{"formula": "triclinic Sr₅Ca₃Ru₂N₈", "sg": "P1", "xc": "HSE06", "hole effective mass (harmonic mean over directions) [m₀]": 1.593}
{"formula": "orthorhombic KCd₂InTe₂Se₂", "sg": "Fmm2", "xc": "GGA-PBEsol", "hole effective mass (harmonic mean over directions) [m₀]": 0.335, "G_Hill [GPa]": 8.58, "Young's modulus (Voigt–Reuss–Hill average) [GPa]": 23.05, "highest Gamma-point phonon wavenumber of the calculated cell [cm-1]": 223.0, "Poisson's ratio (Voigt–Reuss–Hill average)": 0.343, "longitudinal wave speed cL in a polycrystal [km/s]": 2.687}
{"formula": "rhombohedral zinc cyanamide", "sg": "R3̄m", "xc": "LDA", "remark": "doubtful", "hole effective mass (harmonic mean over directions) [m₀]": 0.854}
{"formula": "trigonal Li₂BaSrSb₂", "sg": "P3̄m1", "xc": "GGA-PBEsol", "hole effective mass (harmonic mean over directions) [m₀]": 0.168, "G_Hill [GPa]": 26.39, "Young's modulus (Voigt–Reuss–Hill average) [GPa]": 63.00, "C11 [GPa]": 78.31, "C12 [GPa]": 13.68}